Calculated properties

r²SCAN+rVV10 and r²SCAN gives CaYAsSe (space group R3m) (remark: signs depend on the cell's orientation) a piezoelectric strain coefficient d15 of -2.3 pC/N, a piezoelectric strain coefficient d22 of 0.5 pC/N, a piezoelectric strain coefficient d31 of -0.3 pC/N and a piezoelectric strain coefficient d33 of 0.8 pC/N.
r2SCAN gives Na2ZnSiO4 (space group Pna21) (remark: signs depend on the cell's orientation) a piezoelectric strain coefficient d15 of -1.0 pC/N, a piezoelectric strain coefficient d24 of 1.0 pC/N, a piezoelectric strain coefficient d31 of 0.3 pC/N, a piezoelectric strain coefficient d32 of 0.8 pC/N and a piezoelectric strain coefficient d33 of -0.6 pC/N.
r²SCAN+U and HSE06 predicts that BaLaBiNiO6 (space group P1) (remark: signs depend on the cell's orientation) has a piezoelectric strain coefficient d21 of -0.2 pC/N, a piezoelectric strain coefficient d22 of 3.5 pC/N, a piezoelectric strain coefficient d23 of -0.7 pC/N, a piezoelectric strain coefficient d24 of -0.8 pC/N, a piezoelectric strain coefficient d25 of 1.4 pC/N and a piezoelectric strain coefficient d26 of -4.4 pC/N.
r²SCAN+rVV10 and r²SCAN gives TeS (space group P1) (remark: signs depend on the cell's orientation) a piezoelectric strain coefficient d11 of -101 pC/N, a piezoelectric strain coefficient d12 of 71.7 pC/N, a piezoelectric strain coefficient d13 of 4.6 pC/N, a piezoelectric strain coefficient d14 of 44.9 pC/N, a piezoelectric strain coefficient d15 of -5.7 pC/N and a piezoelectric strain coefficient d16 of 33.6 pC/N.
r2SCAN gives ZnTiSiO5 (space group Cc) (remark: signs depend on the cell's orientation) a piezoelectric strain coefficient d11 of -8.1 pC/N, a piezoelectric strain coefficient d12 of -0.5 pC/N, a piezoelectric strain coefficient d13 of 7.0 pC/N, a piezoelectric strain coefficient d15 of -13.1 pC/N, a piezoelectric strain coefficient d24 of -0.5 pC/N and a piezoelectric strain coefficient d26 of -1.0 pC/N.
r2SCAN gives Ag2CdSiSeS3 (space group Cm) (remark: signs depend on the cell's orientation) a piezoelectric strain coefficient d31 of 5.0 pC/N, a piezoelectric strain coefficient d32 of -5.7 pC/N, a piezoelectric strain coefficient d33 of 0.2 pC/N and a piezoelectric strain coefficient d35 of 1.2 pC/N.
r2SCAN predicts that half-Heusler LiAlGe (remark: signs depend on the cell's orientation) has a piezoelectric strain coefficient d14 of 8.2 pC/N.
r²SCAN+rVV10 and r²SCAN predicts that β-Cu2HgI4 (remark: signs depend on the cell's orientation) has a piezoelectric strain coefficient d14 of -20.5 pC/N and a piezoelectric strain coefficient d36 of -14.7 pC/N.
r2SCAN gives silver gold aluminum oxide (AgAuAl2O4) (space group P-6m2) (remark: signs depend on the cell's orientation) a piezoelectric strain coefficient d22 of -0.2 pC/N.
PBEsol+U predicts that BaYCuFeO5 (space group P4mm) (remark: signs depend on the cell's orientation) has a piezoelectric strain coefficient d15 of 8.2 pC/N, a piezoelectric strain coefficient d31 of -2.2 pC/N and a piezoelectric strain coefficient d33 of 18.0 pC/N.
r2SCAN gives La3YSc4O12 (space group Pm) (remark: signs depend on the cell's orientation) a piezoelectric strain coefficient d11 of -1.7 pC/N, a piezoelectric strain coefficient d12 of -0.1 pC/N, a piezoelectric strain coefficient d13 of 1.2 pC/N, a piezoelectric strain coefficient d15 of -0.9 pC/N, a piezoelectric strain coefficient d24 of -2.9 pC/N and a piezoelectric strain coefficient d26 of -3.3 pC/N.
r2SCAN gives ZnAlAsSe (space group R3m) (remark: signs depend on the cell's orientation) a piezoelectric strain coefficient d15 of 1.3 pC/N, a piezoelectric strain coefficient d22 of 0.4 pC/N, a piezoelectric strain coefficient d31 of 0.5 pC/N and a piezoelectric strain coefficient d33 of 0.3 pC/N.
r²SCAN and HSE06 predicts that neodymium nickel aluminum sulfide (Nd3NiAlS7) (space group P63) (remark: signs depend on the cell's orientation) has a piezoelectric strain coefficient d14 of -1.2 pC/N, a piezoelectric strain coefficient d15 of 2.7 pC/N, a piezoelectric strain coefficient d31 of 8.6 pC/N and a piezoelectric strain coefficient d33 of -22.0 pC/N.
r2SCAN gives MgCdO2 (space group I-42d) (remark: signs depend on the cell's orientation) a piezoelectric strain coefficient d14 of 14.6 pC/N and a piezoelectric strain coefficient d36 of 17.2 pC/N.
r2SCAN predicts that Cu2HgSiTeS3 (space group Cm) (remark: signs depend on the cell's orientation) has a piezoelectric strain coefficient d11 of 0.1 pC/N, a piezoelectric strain coefficient d12 of 0.3 pC/N, a piezoelectric strain coefficient d13 of -2.0 pC/N, a piezoelectric strain coefficient d15 of 9.2 pC/N, a piezoelectric strain coefficient d24 of -23.7 pC/N and a piezoelectric strain coefficient d26 of -2.2 pC/N.
r2SCAN predicts that CuAlTeS (space group I212121) (remark: signs depend on the cell's orientation) has a piezoelectric strain coefficient d14 of -0.9 pC/N, a piezoelectric strain coefficient d25 of -0.5 pC/N and a piezoelectric strain coefficient d36 of -0.8 pC/N.
r2SCAN predicts that ZnIn2GeN4 (space group I-42m) (remark: signs depend on the cell's orientation) has a piezoelectric strain coefficient d14 of -6.2 pC/N and a piezoelectric strain coefficient d36 of -3.6 pC/N.
r²SCAN+U and HSE06 gives calcium aluminum chromium oxide (Ca2AlCrO5) (space group Ima2) (remark: signs depend on the cell's orientation) a piezoelectric strain coefficient d15 of -4.6 pC/N, a piezoelectric strain coefficient d24 of -1.0 pC/N, a piezoelectric strain coefficient d31 of -3.4 pC/N, a piezoelectric strain coefficient d32 of -0.9 pC/N and a piezoelectric strain coefficient d33 of 2.1 pC/N.
r²SCAN and HSE06 gives gadolinium bismuth oxide (GdBiO3) (space group Cm) (remark: signs depend on the cell's orientation) a piezoelectric strain coefficient d31 of -11.6 pC/N, a piezoelectric strain coefficient d32 of -9.8 pC/N, a piezoelectric strain coefficient d33 of 21.8 pC/N and a piezoelectric strain coefficient d35 of -15.1 pC/N.
r2SCAN gives cadmium zinc sulfide (CdZnS2) (space group Cm) (remark: signs depend on the cell's orientation) a piezoelectric strain coefficient d11 of 3.9 pC/N, a piezoelectric strain coefficient d12 of -1.1 pC/N, a piezoelectric strain coefficient d13 of -2.5 pC/N, a piezoelectric strain coefficient d15 of 2.5 pC/N, a piezoelectric strain coefficient d24 of -7.2 pC/N and a piezoelectric strain coefficient d26 of -2.2 pC/N.
r²SCAN+U and HSE06 gives MgMo2O2(PO4)2 (space group P1) (remark: signs depend on the cell's orientation) a piezoelectric strain coefficient d21 of 0.5 pC/N, a piezoelectric strain coefficient d22 of 3.8 pC/N, a piezoelectric strain coefficient d23 of -1.6 pC/N, a piezoelectric strain coefficient d24 of -0.4 pC/N, a piezoelectric strain coefficient d25 of 2.0 pC/N and a piezoelectric strain coefficient d26 of 1.6 pC/N.
r²SCAN+U and HSE06 gives gadolinium molybdenum oxide (Gd5Mo2O12) (space group P1) (remark: signs depend on the cell's orientation) a piezoelectric strain coefficient d31 of 0.9 pC/N, a piezoelectric strain coefficient d32 of 0.1 pC/N, a piezoelectric strain coefficient d33 of -0.6 pC/N, a piezoelectric strain coefficient d34 of 0.3 pC/N, a piezoelectric strain coefficient d35 of 0.1 pC/N and a piezoelectric strain coefficient d36 of -0.2 pC/N.
r2SCAN gives lithium oxide (Li2O2) (space group P-6m2) (remark: signs depend on the cell's orientation) a piezoelectric strain coefficient d22 of -6.8 pC/N.
r²SCAN+rVV10 and r²SCAN gives Se2S (space group C2) (remark: signs depend on the cell's orientation) a piezoelectric strain coefficient d34 of -11.1 pC/N and a piezoelectric strain coefficient d36 of 6.2 pC/N.